First-principles data

aqueous conversion of [MnF2(OH)(H2O)]⁻ (distorted tetrahedral, sextet) to [MnF2(OH)]⁻ (trigonal planar, sextet), balanced by liquid water
functional: ωB97M-V/SMD//B3LYP-D4 with no outer waters
remark: not checked against measurements
Gibbs energy change under standard-state conditions at 25 °C: 19.0 kJ/mol